Computed values

the Cd3MgS3Se(010) surface (space group Cm) (8.3 Å thick) was studied in PBEsol, where its ionization energy equals 6.1 eV. The (11-20) surface of RbSbTe2 (space group R3m) (8.9 Å film) was studied in TASK, where its ionization energy equals 4.0 eV. the CSY2(11-20) surface (space group P6_3/mmc) (9.2 Å thick) was studied in EV93, where its ionization energy equals 2.9 eV. the Na2PS4Tl(100) surface (space group I-42m) (7.0 Å thick) was studied in PBEsol, where its ionization energy equals 5.8 eV. Within HSE06, the (010) surface of MgHg4STe4 (space group Imm2) (9.1 Å film) is found to have an ionization energy of 5.4 eV. The (010) surface of Rb2PdO2 (space group Cmc21) (5.6 Å film) was studied in r²SCAN+D3(BJ), where its ionization energy equals 1.2 eV. Within BLYP, the O4RbRe(001) surface (space group I4_1/a) (16.2 Å thick) is found to have an ionization energy of 7.4 eV. Within r2SCAN, the AgScSe2(10-10) surface (space group P-3m1) (6.7 Å thick) is found to have an ionization energy of 5.7 eV. Within PBEsol, the As2In5PSb2(100) surface (space group Imm2) (4.4 Å thick) is found to have an ionization energy of 5.0 eV. the F2HNa(001) surface (space group Pnnm) (10.3 Å thick) was studied in BLYP, where its ionization energy equals 8.1 eV. Within HSE12, the AgCaSb(010) surface (space group Pnma) (9.1 Å thick) is found to have an ionization energy of 4.0 eV.